First-principles data

We ran DFT-PBEsol on Ca substituting for Na in Na6S2O8FCl [Fm-3m] (1 in 12) and found that its lattice constant a is 10.17 Å, its mean distance between the dopant and its 5 nearest neighbours is 2.367 Å and its relative change in mean atomic volume is 2.199 %.
When Mo₃VN₄ [P-3m1] is calculated with DFT-PBE, the mean density of states in a window of roughly ±0.4 eV centred on EF is 0.421 states/eV per atom.
We ran DFT-PBE on the WTa (010) surface [Imma] (4.6 Å thick layer) and found that its mean density of states in a window of roughly ±0.2 eV centred on EF is 1.220 states/eV per atom.
We ran PBEsol0 on Bi substituting for Se (site 4 of 4) in CdMn3Se4 [P3m1] (under +2.4% of biaxial strain in the (0001) plane, 25% Bi) and found that its calculated E_LUMO − E_HOMO is 0.000 eV, its total spin moment ms of the cell is 14 μ_B and its maximum local spin moment is 4.535 μ_B.